Nb2SeS2 (P2_1/c) | r2SCAN+rVV10 | mass per unit volume: 5.79 g/cc | energy of cohesion: 5.73 eV atom⁻¹ | total density of states (TDOS) at E_F: 0.122 per eV per atom
PtGaO4 (I4_1md) | DFT-r2SCAN | mass per unit volume: 8.71 g/cc | energy above the lowest-energy combination of other phases: 34 meV per atom | energy of cohesion: 4.43 eV atom⁻¹ | total density of states (TDOS) at E_F: 0.14 per eV per atom
TiTa3O6 (R-3) | r2SCAN+U+rVV10 | mass per unit volume: 8.82 g/cc | energy above the lowest-energy combination of other phases: 26 meV per atom
Hf3P4 (P4/mmm) | r2SCAN+rVV10 | mass per unit volume: 8.82 g/cc | energy above the lowest-energy combination of other phases: 81 meV per atom | energy of cohesion: 6.09 eV atom⁻¹ | total density of states (TDOS) at E_F: 0.31 per eV per atom